Calculated properties

When a C atom (in C7H9Mn; bonded to 3 C and Mn) of the adsorbed product of the step Si-H* + Mn(EtCp)2 → Si-Mn(EtCp)* + EtCpH on hydrogen-passivated Si(100)-2×1 surface with a single H on every dimer atom (adsorbed at a surface density of 0.85 × 10¹⁴ per cm²) is calculated with PBEsol ΔSCF on r2SCAN+rVV10 geometries (remark: its lab check passed, but had no case like this; the product may have lower forms), the core-level C 1s binding energy (from the vacuum level of the adsorbate-free surface, calibrated to one measured line) is 289.67 eV.